compound; symmetry; system; method; surface formation energy [J m⁻²]
CrIrTiZn; #216; (110) face, thickness t = 6.4 Å; MACE-MPA-0 (machine-learned potential); 1.90
CoPt; #160; (11-20) face, thickness t = 4.0 Å; PET-OMat-S (machine-learned potential); 2.09